DFT results

compound & space group & functional & remark & E$_{form}$ [eV/atom] \\
\hline
Al1 In1 O3 & I4/mcm, no. 140 & DFT-PBEsol & doubtful: it includes the strain energy of another functional's geometry & -2.16 \\
Al1 Ga1 In1 N3 & Cm, no. 8 & PET-OMAD-S (machine-learned potential) & - & -0.63 \\
As2 Ga7 P4 Sb1 & Cm, no. 8 & PBE+D3(BJ) & - & -0.31 \\
Ba1 O6 Sr1 Zr2 & Amm2, no. 38 & DFT-r2SCAN & doubtful: it includes the strain energy of another functional's geometry & -3.58 \\
Cd1 Fe2 Ge1 O5 & P2$_{1}$/m, no. 11 & PBE+U & - & -1.64 \\
Ce1 La1 S2 Ta2 & P4mm, no. 99 & SevenNet-l3i5 (machine-learned potential) & - & -0.75 \\
layered perovskite Sr$_{2}$RuO$_{4}$ & - & SevenNet-0 (machine-learned potential) & - & -2.11 \\
Ge1 Pt4 Si1 & Pmmn, no. 59 & MACE-MPA-0 (machine-learned potential) & doubtful: it relaxed to a cell whose proportions differ from the given one's by over 8% & -0.37 \\